Simulation summary

At the RPBE ΔSCF on r2SCAN+rVV10 geometries level, a Ru atom (bonded to 10 C) of intact adsorbed RuCp2 on bare RuAl(110) surface (surface coverage 1.00 nm⁻²) (remark: its lab check passed, but had no case like this; at best metastable, as a reacted form is lower; a charge-transfer final state, so the main line may lie higher; less sure for a transition metal in a compound) shows a Ru 3d5/2 core-level shift with respect to the substrate line of 1.70 eV.